Computed values

When SiH2Cl2* dissociation to SiHCl2* + H* at the (111) surface of molybdenum is calculated with r2SCAN+rVV10//rev-vdW-DF2 (remark: the same calculation in rev-vdW-DF2 missed its lab check; it probably has a faster way to split), the activation energy from the adsorbed reactant is 0.07 eV and the saddle-point energy with respect to the gaseous reactant is -2.17 eV. When the reaction AlH(N(CH3)3)* → Al(N(CH3)3)* + H* on Al/Sc-terminated Al3Sc(111) is calculated with rev-vdW-DF2 (remark: this method missed its lab check), the activation energy from the adsorbed reactant is 0.31 eV. When the reaction cod* → cyclo[CCH2CH2CHCHCH2CH2CH]* + H* on Ru(0001) (cod: 1,5-cyclooctadiene) is calculated with r2SCAN+rVV10//rev-vdW-DF2 (remark: the same calculation in rev-vdW-DF2 missed its lab check), the activation energy from the adsorbed reactant is 0.15 eV and the saddle-point energy with respect to the gaseous reactant is -2.70 eV. When the reaction AlH2(EtCp)* → AlH(EtCp)* + H* on Al-terminated RuAl(100) is calculated with RPBE//rev-vdW-DF2 (remark: the top lies below the separated reactants or products), the activation energy from the adsorbed reactant is 0.60 eV and the saddle-point energy with respect to the gaseous reactant is -0.90 eV. We ran RPBE//rev-vdW-DF2 on the reaction Ni(tmeda)Cl* → Ni(tmeda)* + Cl* on Ni-terminated δ-Ni2Si(100) (axes b < a < c) (tmeda: tetramethylethylenediamine) (remark: the top lies below the separated reactants or products) and found that its activation energy from the adsorbed reactant is -0.03 eV. When the reaction Me-amd* → CH3NC(CH3)NCH2* + H* on Rh(111) (Me-amd: N,N'-dimethylacetamidinate) is calculated with RPBE//rev-vdW-DF2, the activation energy from the adsorbed reactant is 0.72 eV. When SiCl3* → SiCl2* + Cl* on the Si/Ti-terminated C54-TiSi2(131) surface (lattice parameters a < b < c) is calculated with r2SCAN+rVV10//rev-vdW-DF2 (remark: the same calculation in rev-vdW-DF2 missed its lab check), the activation energy from the adsorbed reactant is 0.10 eV. We ran r2SCAN+rVV10//rev-vdW-DF2 on the reaction cyclo[C(CH2CH3)(SiH3)CHCHCHCH]* → (EtCp)* + SiH3* on Ni/Si-terminated NiSi(111) (remark: the same calculation in rev-vdW-DF2 missed its lab check; a much lower path may exist; only an estimate, as no saddle converged) and found that its activation energy from the adsorbed reactant is 1.73 eV and its saddle-point energy with respect to the gaseous reactant is -0.34 eV. When MoO2(NH)Cl* → MoO2Cl* + NH* on the Mo/N-terminated β-Mo2N(001) surface is calculated with r2SCAN+rVV10//rev-vdW-DF2 (remark: the same calculation in rev-vdW-DF2 missed its lab check; the program warned about an electronic state), the activation energy from the adsorbed reactant is 1.16 eV. We ran optB88-vdW//rev-vdW-DF2 on the surface dissociation step C2H2(ad) → 2 CH(ad) on CoAl(110), Al/Co termination (remark: the same calculation in rev-vdW-DF2 missed its lab check) and found that its activation energy from the adsorbed reactant is 1.58 eV and its saddle-point energy with respect to the gaseous reactant is -1.32 eV. When the reaction AlH2(acac)* → AlH(acac)* + H* on Cu(111) (acac: acetylacetonate) is calculated with rev-vdW-DF2 (remark: this method missed its lab check; the saddle is mainly another motion than the bond's breaking; further bonds break past the saddle), the activation energy from the adsorbed reactant is 0.17 eV and the saddle-point energy with respect to the gaseous reactant is -1.23 eV. When the surface reaction SiHBr_ads → SiH_ads + Br_ads on tetragonal MoSi2(110) terminated by both Mo and Si atoms is calculated with r2SCAN+rVV10//rev-vdW-DF2 (remark: the same calculation in rev-vdW-DF2 missed its lab check), the activation energy from the adsorbed reactant is 0.36 eV. When the reaction SiI3* → SiI2* + I* on Si-terminated TaSi2(10-12) is calculated with RPBE//rev-vdW-DF2, the activation energy from the adsorbed reactant is 0.10 eV. We ran rev-vdW-DF2 on the splitting of C2H5* into CH3* and CH2* on the Mo3Si(110) surface with silicon as the outermost layer (remark: this method missed its lab check) and found that its activation energy from the adsorbed reactant is 1.89 eV. When the reaction N2* → 2 N* on Co/Si-terminated CoSi(100) precovered with 15.4 Si per nm² (1.17 nm² cell) is calculated with RPBE//rev-vdW-DF2 (remark: the surface itself rearranges), the activation energy from the adsorbed reactant is 1.55 eV, the reverse barrier referenced to the products adsorbed separately is 3.35 eV and the saddle-point energy with respect to the gaseous reactant is 1.62 eV. We ran r2SCAN+rVV10//rev-vdW-DF2 on the reaction CH2CHC* → CHCHC* + H* on Si-terminated ZrSi2(021) (axes c < a < b) (remark: the same calculation in rev-vdW-DF2 missed its lab check) and found that its activation energy from the adsorbed reactant is 1.05 eV. We ran RPBE//rev-vdW-DF2 on CH3F* dissociation to CH3* + F* at the (111) surface of iridium (remark: only an estimate, as no saddle converged; the reactant is unbound in this method, so this means little) and found that its activation energy from the adsorbed reactant is 1.31 eV. When the surface reaction AlH(CH3)2(ads) → Al(CH3)2(ads) + H(ads) on NiAl(110) (Al/Ni termination, Al precoverage 12.8 nm⁻²) (A = 0.94 nm²) is calculated with optB88-vdW//rev-vdW-DF2 (remark: the same calculation in rev-vdW-DF2 missed its lab check on clean surfaces' barriers; the surface itself rearranges; the top lies below the separated reactants or products), the activation energy from the adsorbed reactant is 0.20 eV, the saddle-point energy with respect to the gaseous reactant is -1.23 eV and the ΔETS relative to the clean surface (gas-phase reference for both) is 0.41 eV. When the splitting of CH3N(CH2)CH2CH2N(CH3)CH3* into CH3N(CH3)CH2CH2NCH3* and CH2* on the CoSi2(111) surface with silicon as the outermost layer is calculated with RPBE//rev-vdW-DF2, the activation energy from the adsorbed reactant is 0.57 eV. We ran rev-vdW-DF2 on CH3CH2CH2* dissociation to CH3CHCH2* + H* over ε-TaN(10-11) with N termination (remark: this method missed its lab check) and found that its activation energy from the adsorbed reactant is 0.29 eV. When the reaction TiCp(NH)Cl* → TiCpNCl* + H* on N/Ti-terminated TiN(100) is calculated with rev-vdW-DF2 (remark: this method missed its lab check), the activation energy from the adsorbed reactant is 1.48 eV. When CH3CCHCCH(ads) → CH2CCHCCH(ads) + H(ads) on IrAl(110) with mixed Al/Ir termination is calculated with r2SCAN+rVV10//rev-vdW-DF2 (remark: the same calculation in rev-vdW-DF2 missed its lab check), the activation energy from the adsorbed reactant is 0.93 eV. When the reaction TiHF3* → TiF3* + H* on Al-terminated Al3Ti(110) is calculated with rev-vdW-DF2 (remark: this method missed its lab check), the activation energy from the adsorbed reactant is 0.87 eV. When BH2* dissociation to BH* + H* at the (0001) surface of cobalt is calculated with optB88-vdW//rev-vdW-DF2 (remark: the same calculation in rev-vdW-DF2 missed its lab check), the activation energy from the adsorbed reactant is 0.17 eV.